Formula	Symmetry	Theory	Remark	Result
Cd1 Cu4 S4 Se4 Si2 Zn1	P1	MACE-MPA-0 (machine-learned potential)	-	volume 21 Å^3/atom
Mo1 S6 W1	P4mm	DFT (PBEsol)	-	D(E) averaged from about 0.2 eV below to about 0.2 eV above E_F 0.260 states/eV per atom
F6 Sc1 W1	Fm-3m	PET-MAD-S 1.6 (machine-learned potential)	-	formation energy from the elements -3.1 eV/atom
Ge1 S1 Sr3	Pm-3m	DFT (PBEsol)	-	longitudinal sound speed in the polycrystalline material 4.215 km/s; transverse sound velocity v_t of the polycrystalline aggregate 2.494 km/s; θ_D from elastic constants 254.0 K
As1 Ga2 O7 P1 Sr1	R3	DFT (PBEsol)	doubtful	orientationally averaged effective hole mass (harmonic average) 7.658 m0
H2 Si1 Sr3	Cmcm	hybrid DFT (HSE06)	-	formation energy from the elements -0.4 eV/atom
Cd3 Mg2 O6 Zn1	P2/m	revTPSS	-	computed minimum direct band gap 0.758 eV
Ag4 S6 Se1 Te1	P1	DFT (PBEsol)	-	volume 22 Å^3/atom